We ran DFT (PBEsol) on Na3LuF6 (R3) (remark: without LO-TO splitting) and found that its highest-frequency Γ mode without LO–TO splitting is 467 cm^-1. We ran r2SCAN meta-GGA on LuSbS (I4/mmm, No. 139) and found that its volume per atom is 23 Å³/atom.